- HfCoAl (P31m), neutral Hf-on-Co antisite (9-fold site), 27-atom cell: HSE03 density of states within about 0.4 eV of the Fermi energy 0.490 states/eV per atom